We ran PBEsol on ordered Sn₀.₅Si₀.₅O₂ in Cmmm (Pm atomic arrangement with 67% mixed pairs) and found that its energy relative to the Pmn21 order is -9.664 meV/atom.
We ran PET-MAD-S 1.6 (machine-learned potential) on ordered InTe₀.₅S₀.₅ in P2/m (remark: doubtful: it relaxed to a cell whose proportions differ from the given one's by over 8%) and found that its energy relative to the Pmn21 order is 8.151 meV/atom.
When ordered GeS₀.₅Se₀.₅ in P2₁/m is calculated with rVV10, the energy relative to the Pmn21 order is -0.510 meV/atom.
We ran GFN1-xTB (tight binding) on ordered Ga₀.₅Al₀.₅As in Pmc2₁ and found that its energy relative to the Pmn21 order is -3.898 meV/atom.
We ran PBEsol on ordered Sn₀.₅Ge₀.₅S in Pmc2₁ (remark: doubtful: it includes the strain energy of another functional's geometry) and found that its energy relative to the Pmn21 order is -2.782 meV/atom.
When ordered WS₁.₅Se₀.₅ in Pmc2₁ is calculated with PET-OMAD-S+D3(BJ) (machine-learned potential), the energy relative to the Pmn21 order is -1.132 meV/atom.
When yttrium tantalate in Imm2 is calculated with r2SCAN, the energy relative to the Pmn21 order is -0.001 meV/atom.
When ordered WS₀.₅Se₁.₅ in P2₁/m is calculated with GFN1-xTB (tight binding), the energy relative to the Pmn21 order is 5.985 meV/atom.